{"formula": "film of Cd (0001) on Ca-terminated CaTiO3 (010)", "xc": "r²SCAN+rVV10", "film–substrate separation [Å]": 2.84}
{"formula": "SrZrO3 (010) (Pnma)/BaTiO3 (100) (P4mm) heterointerface", "xc": "r²SCAN+rVV10 with HSE06 band edges", "valence band step from the substrate to the film [eV]": -0.485, "conduction band step from the substrate to the film [eV]": 1.53}
{"formula": "film of K (110) (Im-3m) on V2AlC (0001) (P6_3/mmc), fit 2", "xc": "r²SCAN+rVV10", "ideal work of separation [J/m2]": 1.10, "minimum atom–atom distance between film and substrate [Å]": 3.18, "work function of the film minus that of the substrate [eV]": -2.48}
{"formula": "film of NaErS2 (10-14) (R-3m) on SnTe (100) (Fm-3m), fit 2", "xc": "r²SCAN+rVV10", "ideal work of separation [J/m2]": 0.413, "minimum atom–atom distance between film and substrate [Å]": 2.73, "interface dipole barrier [eV]": -0.242}
{"formula": "a-Si0.6Sc0.4O1.8/4H-SiC gate stack", "xc": "r²SCAN with hybrid band edges", "remark": "a learned potential made the glass; this method failed a lab check: barrier for electrons", "conduction band offset (CBO, the insulator relative to the semiconductor) [eV]": 2.02}
{"formula": "film of Ag (001) on HfGeO4 (001)", "xc": "r²SCAN+rVV10", "remark": "this method failed a lab check: a work of adhesion's change between two substrates", "ideal work of separation [J/m2]": 0.600, "work of adhesion Wad (at most 2γ_metal) [J/m2]": 0.602, "angle of contact [degrees]": 122}
{"formula": "I4/mmm Sr2TiO4(001) on F-43m InP(100)", "xc": "r²SCAN+rVV10", "ideal work of separation [J/m2]": 0.879, "minimum atom–atom distance between film and substrate [Å]": 2.14, "interface dipole barrier [eV]": -2.87}
{"formula": "film of Li2PdO2 (001) (Immm) on BaSnO3 (100) (Pm-3m)", "xc": "r²SCAN+rVV10", "ideal work of separation [J/m2]": 1.93, "minimum atom–atom distance between film and substrate [Å]": 1.94, "interface dipole barrier [eV]": -0.161}
{"formula": "Sc3ReO", "sg": "C2/m", "xc": "r²SCAN", "first-step magnesium uptake by weight of starting material [%]": 5.7}
{"formula": "film of TiSi2 (010) (Cmcm) on SnSe (111) (Cmcm)", "xc": "r²SCAN+rVV10", "minimum atom–atom distance between film and substrate [Å]": 2.51, "interface dipole barrier [eV]": -0.0872}
{"formula": "KMgF3 (100) (Pm-3m)/Si (100) (Fd-3m) heterointerface, fit 2", "xc": "r²SCAN+rVV10 with HSE06 band edges", "valence band step from the substrate to the film [eV]": -4.83, "conduction band step from the substrate to the film [eV]": 3.86}
{"formula": "ML MoS2 supported on Cr (110)", "xc": "r²SCAN+rVV10 with HSE06 band edges", "remark": "the sheet didn't stay whole; this method failed a lab check: a barrier's change between two contacts, against spectra", "φBn [eV]": 0.858, "φBp [eV]": 1.22}